compound; space group; method; remark; ΔHf [eV atom⁻¹]
Co2 P2 Sr1; I4/mmm; PBEsol; -; -0.91
Co1 La2 O6 Ti1; Fm-3m; PBEsol; -; -2.91
MnFePd6; P4/mmm; MACE-MPA-0 (machine-learned potential); -; -0.17
Bi1 K1 O6 Ti2; Pmm2; SevenNet-l3i5 (machine-learned potential); doubtful: it relaxed to a cell whose proportions differ from the given one's by over 8%; -2.47